According to dielectric-dependent range-separated hybrid r2SCAN, Ta substituting for Mo in an isolated 2H-MoS2 monolayer biaxially stretched by 2% (remark: a charge is only barely stable) has a thermodynamically stable charge state with the Fermi level at mid-gap of -1 e, a maximum stable charge state of 1 e and a most negative thermodynamically stable charge of -1 e.